## wurtzite ZnO(0001) with a bridging hydroxyl coverage of 5.6 OH/nm², reaction O-ZnEt* + N2O → O-Zn(OEt)* + N2 (oxidant's insertion; following O-H* + ZnEt2 → O-ZnEt* + C2H6; the grafted Zn is bonded to one O and one OH of the surface), surface supercell of 1.08 nm²
r2SCAN+rVV10 results
remark: a structure isn't fully relaxed; the polar slab has an unscreened field
Zn-O distance at the transition state (a bond that the reaction forms): 1.89 Å
C-O distance at the transition state (a bond that the reaction forms): 2.35 Å
Zn-C distance at the transition state (a bond that the reaction breaks): 2.09 Å
O-N distance at the transition state (a bond that the reaction breaks): 1.58 Å
lower bound on the transition state's imaginary frequency: 561 cm-1